{"compound": "a-SiO2 (4.1 OH/nm²)", "system": "band of the symmetric Si-C stretch of CH3 bonded to Si (one mode per cell) at the reacting site before the step O-H* + O-SiMe2(NMe2)* → (O)2SiMe2* + HNMe2 (earlier: SiMe2(NMe2)2 binds at O-H and loses NMe2 as HNMe2), simulation cell of 1.5 nm²", "method": "r2SCAN+rVV10", "remark": "not checked against measurements; one small patch, and a learned potential made the glass; less sure, as it couples to atoms that were held", "IR intensity per cell with the field normal to the surface [km/mol]": 5.7}